Simulation summary

DFT-HSE06 run on an O vacancy with added N near the interface of amorphous Al2O3 on amorphous In3GaZn2O8, 5.2 Å into the amorphous Al2O3 from interface 1 (remark: one site in one model) finished: total spin magnetisation in charge state +1 = 0.00 Bohr magnetons, closest-neighbor bond length of the N atom, to O, charge state +1 = 1.537 Å, IAO charge of the N atom, charge state +1 = -0.64 e
DFT-HSE06 run on InGaZnO4 [P2/m], Mg on Zn's site next to interstitial O, Ga and Zn ordered in rows, charge +1, spin 1/2, about Cs symmetry, nucleus: O with 2 Ga at 1.86 to 2.14 Å, 1 Mg at 1.97 Å and 1 Zn at 1.98 Å, 2.58 Å from the atom with the most spin, mean of 2 alike finished: ¹⁷O A-tensor eigenvalue of smallest magnitude = -0.47 MHz, ¹⁷O principal hyperfine coupling constant (middle by magnitude) = -0.51 MHz, largest-magnitude principal value of the ¹⁷O hyperfine tensor = -16.0 MHz, core contribution to the ¹⁷O Fermi contact term = 4.16 MHz
PBEsol on HSE06 geometries run on rutile GeO₂, Cu at the Ge position (Cu_Ge), charge -1, spin 1, about D2h symmetry, nucleus: O with 3 Ge at 1.87 to 1.91 Å, 4.43 Å from the atom with the most spin, mean of 8 alike finished: isotropic part of the ¹⁷O hyperfine tensor = -1.04 MHz, anisotropic part b of the ¹⁷O hyperfine interaction (A∥ = a_iso + 2b) = -0.96 MHz, ¹⁷O nuclear quadrupole coupling e²Qq/h = 7.86 MHz, integrated spin magnetization in the atom's Voronoi volume = 0.010 electrons
B3LYP-D4/C-PCM run on second transition state in the aqueous cleavage of the Si-N bond of Si(OSi(OH)3)(OH)2-NHSiH3 (a cluster model of nitride with silica on it) by OH⁻, 3 further explicit waters, etchant at 1 mol/L, associative path; at this point: H transfer finished: Si(central)–N(leaving) bond length = 1.918 Å, imaginary frequency (absolute value) = 1079 1/cm
PBE0-D3(BJ)//ωB97X-D3(BJ) run on unimolecular decomposition of CH₂FCN(g) to CH₂CN(g) and F(g), parent molecule: fluoroacetonitrile (remark: not checked against measurements) finished: ΔE_diss(0 K) = 4.03 eV
rev-vdW-DF2 run on CH₃CCHC* on ScSi(010) (Sc/Si termination, cell with c < a < b) finished: net charge of the adsorbed species by Bader analysis = -2.21 e, work function shift on adsorption at 1 adsorbate per 1.16 nm² = 0.30 eV, highest harmonic wavenumber of the adsorbate = 2930 1/cm
r2SCAN-D4//ωB97X-D3(BJ) run on gas-phase dissociative electron attachment e⁻ + Hf(OMe)4(OH2) → Hf(OMe)4⁻ + H2O (remark: not checked against measurements) finished: thermochemical threshold Eth(0 K) = 1.05 eV
PBEsol ΔSCF on r2SCAN+rVV10 geometries run on adsorbate-free Rh (111) facet, N atom (bonded to H and 2 C, and to Rh of the surface) of intact adsorbed HNMe2, adsorbate coverage of 1.01 per nm² (remark: not checked against measurements) finished: core-level N 1s binding-energy shift (relative to N bonded to H and 2 C in gaseous HNMe2, after adding the adsorbate-free surface's work function) = 0.24 eV
RPBE ΔSCF on r2SCAN+rVV10 geometries run on Mo(110) with half a monolayer of O adsorbed at three-fold hollows in a (2×1) pattern, N atom (bonded to O and N, and to 2 Mo of the surface) of intact adsorbed N2O, adsorbate coverage of 0.89 per nm² (remark: not checked against measurements; at best metastable, as a reacted form is lower) finished: core-level N 1s binding-energy shift (relative to N bonded to N and O in gaseous N2O, after adding the adsorbate-free surface's work function) = -6.80 eV
DFT-r2SCAN run on tetragonal PbTiO3 [P4mm], Al on Ti's site finished: Bader charge of the Al atom in charge state -1 = 2.58 e
CCSD(T)//ωB97X-D3(BJ) run on gas-phase dissociative electron attachment e⁻ + Sb(OMe) → Sb + OCH3⁻ (remark: not checked against measurements) finished: thermochemical threshold Eth(0 K) = 0.91 eV
r2SCAN+rVV10//rev-vdW-DF2 run on O₂(ads) on HfSi(210) (Si-term., b < c < a) (remark: the same calculation in rev-vdW-DF2 missed its lab check; some starts fell apart, so it may be short-lived) finished: ΔE_ads (negative for stable adsorption) = -2.75 eV, E_form using H₂O gas and H₂ gas as references = 2.22 eV
CCSD(T)//ωB97X-D3(BJ) run on electron-induced heterolytic cleavage AsH₂(NCO) → AsH(NCO)⁺ + H⁻ in the gas phase (remark: not checked against measurements) finished: thermochemical threshold Eth(0 K) = 10.74 eV
DFT-r2SCAN run on non-crystalline In–Ga–Zn oxide with [In]:[Ga]:[Zn] = 1:3:6, O atom (of a hydroxyl; neighbours Ga at 1.93 Å (which has 5 O), Zn at 1.93 Å (4 O); H at 0.966 Å; 0.97 Å from the defect) at interstitial H (charge -1; as a hydroxyl; nearest metals Zn at 2.4 Å, Ga at 2.4 Å, Zn at 2.6 Å, Ga at 2.9 Å and Zn at 3.2 Å) (remark: not checked against measurements; a learned potential made the glass; it may ionize in a larger cell; metals trap two of the electrons, and in HSE06 such forms are almost never as stable as charge +1; without the cell's charged background, about 0.2 eV higher per unit of positive charge; with the core hole its sign may differ) finished: ΔEB(O 1s, initial state) with respect to the pristine-film O average = 0.38 eV, initial-state O 1s core-level binding energy shift relative to the same atom in the defect-free structure = 0.63 eV
PBE0-D3(BJ) run on gaseous BMe2Ph finished: closest B-C separation between the central atom and its ligands = 1.563 Å, longest B–C distance from central atom to ligand = 1.570 Å, q(B) of the central atom, IAO = 0.35 e, q_Bader(B), central atom = 2.01 e
DFT-r2SCAN run on vacant O site in amorphous In–Zn oxide (In:Zn = 2:1), mean across sites (remark: a learned potential made the glass; not checked against measurements) finished: lowest single-hop barrier, charge +2, vacancy moving = 0.58 eV